DFT results

## F$_3$InO$_3$W in R3, rhombohedral
r²SCAN+rVV10 results
ΔH$_f$: -2.56 eV per atom

## manganese iron phosphide (MnFeP$_2$) in P2$_1$/m, monoclinic
DFT-r2SCAN results
ΔH$_f$: -0.49 eV per atom

## cerium iron silicide (CeFeSi) in P4/nmm, tetragonal, ISPIN = 1
DFT-r2SCAN results
ΔH$_f$: -0.45 eV per atom

## silver gold mercury phosphide (Ag$_5$Au$_3$Hg$_4$P$_8$) in P2/m, monoclinic
r²SCAN+rVV10 results
ΔH$_f$: -0.07 eV per atom

## potassium barium tantalum oxide (KBaTa$_2$O$_6$) in Fm-3m, cubic
DFT-r2SCAN results
ΔH$_f$: -3.07 eV per atom

## lithium uranium oxide (Li$_4$UO$_5$) in I4/m, tetragonal
r²SCAN+U results
ΔH$_f$: -2.70 eV per atom
experiment: formation enthalpy -2639.4 kJ/mol (298.15 K, solution calorimetry)

## tin tetrafluoride in Fdd2, orthorhombic
r²SCAN+rVV10 results
ΔH$_f$: -2.63 eV per atom
experiment: SnF4 (I4/mmm): formation enthalpy -1188 kJ/mol (298.15 K)

## titanium iron germanide (Ti$_4$Fe$_2$Ge$_3$) in Amm2, orthorhombic
DFT-PBE results
ΔH$_f$: -0.52 eV per atom

## cesium manganese vanadium oxide (CsMnVO$_4$) in P1, triclinic
r²SCAN+U results
ΔH$_f$: -2.29 eV per atom

## tetragonal barium titanium oxide
DFT-r2SCAN results
ΔH$_f$: -3.41 eV per atom
experiment: formation enthalpy -1659.8 kJ/mol (298 K)

## CGa$_2$NTa$_6$ in Fm-3m, cubic
DFT-r2SCAN results
ΔH$_f$: -0.22 eV per atom

## chromium niobium vanadium oxide (CrNbVO$_6$) in P312, trigonal
DFT-PBE results
ΔH$_f$: -2.26 eV per atom

## barium hafnium tin oxide (Ba$_2$HfSnO$_6$) in I4/mmm, tetragonal
DFT-r2SCAN results
ΔH$_f$: -3.08 eV per atom

## cubic K2LiAlF6 in Fm-3m
r²SCAN0 results
ΔH$_f$: -3.57 eV per atom

## Sn3WO6 in R3m
DFT-r2SCAN results
ΔH$_f$: -1.64 eV per atom

## Br$_4$S$_9$V$_4$ in P4/nmm, tetragonal
r²SCAN+rVV10 results
ΔH$_f$: -0.90 eV per atom

## Bi$_2$LiO$_6$Sb in R3, rhombohedral
r²SCANh results
ΔH$_f$: -1.52 eV per atom

## La2CBr2 in Ibam
DFT-PBE results
ΔH$_f$: -1.22 eV per atom

## MgCuAu8 in P4/m
DFT-r2SCAN results
ΔH$_f$: -0.17 eV per atom

## manganese iron cobalt boride (MnFe$_3$CoB$_5$) in P2$_1$/m, monoclinic
DFT-r2SCAN results
ΔH$_f$: -0.29 eV per atom

## C$_7$N in R-3m, rhombohedral
DFT-r2SCAN results
ΔH$_f$: 0.12 eV per atom

## antifluorite dirubidium selenide
r²SCAN+rVV10 results
ΔH$_f$: -1.26 eV per atom

## Cu(OH)Cl in P21/c
r²SCAN+rVV10 results
ΔH$_f$: -0.92 eV per atom

## AgHgSBr in P2/m
r²SCAN+rVV10 results
ΔH$_f$: -0.36 eV per atom

## rubidium thallium aluminum fluoride (Rb$_2$TlAl$_3$F$_{12}$) in R-3m, rhombohedral, ISPIN = 1
DFT-r2SCAN results
ΔH$_f$: -3.50 eV per atom

## CoO$_5$Si$_2$ in Pc, monoclinic
r²SCAN+U results
ΔH$_f$: -2.65 eV per atom

## cobalt copper germanide (Co$_2$CuGe$_2$) in Pmma, orthorhombic
DFT-r2SCAN results
ΔH$_f$: -0.06 eV per atom

## BrCl$_3$OSe in P1, triclinic
optB86b-vdW results
ΔH$_f$: -0.43 eV per atom

## copper mercury fluoride (CuHgF$_4$) in I4/mcm, tetragonal
DFT-r2SCAN results
ΔH$_f$: -1.73 eV per atom

## SSeV in P6$_3$mc, hexagonal
r²SCAN+rVV10 results
ΔH$_f$: -0.95 eV per atom

## LiNiAl2 in Fm-3m
DFT-r2SCAN results
ΔH$_f$: -0.48 eV per atom

## Be(OH)2 in P212121
DFT-r2SCAN results
ΔH$_f$: -1.83 eV per atom
experiment: formation enthalpy -902.5 kJ/mol (298 K)